Computed values

Na2RuSbO6 (R-3) (bands: r2scan) was studied in r²SCAN, where its bandwidth W of the frontier d states equals 2.39 eV, its dominant hopping parameter t for the frontier d bands equals 0.364 eV, its dimensionality of the strong-hopping network equals 2 and its variation in orbital energy among the frontier d orbitals equals 0.31 eV.